Y substituting for Hf in a stack of amorphous HfO$_2$ sandwiched between TiN(001) electrodes, site coordinated to 1 N and 5 O, 2.4 Å from the electrode's surface plane at interface 1, 8.6×10¹³ cm⁻² / r2SCAN meta-GGA (remark: one site in one model) / electrons donated by the defect to the electrode (Bader) -0.33 / nearest-neighbor distance of the Y atom, to O 2.140 Å / q$_B$(Y), the net Bader charge 2.19 e
interstitial O in a stack of monoclinic HfO2(001) between Ti3AlC(001) electrodes, 4.7 Å from the electrode's outer plane at interface 1, in the monoclinic HfO2, 7.5×10¹³ per cm² / LAK (remark: one site in one model; the defect moves or rebonds away from this site) / electrons donated by the defect to the electrode (Bader) -0.89 / q$_B$(O), the net Bader charge -1.40 e
interstitial oxygen in a monoclinic HfO$_2$(010) stack between Mo(110) electrodes, in monoclinic HfO$_2$, 3.5 Å from the outermost electrode plane at interface 1, 9.4×10¹³ cm⁻² / r2SCAN meta-GGA (remark: one site in one model; the defect moves or rebonds away from this site) / electrons donated by the defect to the electrode (Bader) -0.94 / q$_B$(O), the net Bader charge -1.34 e / nearest-neighbor distance of the O atom, to Hf 2.030 Å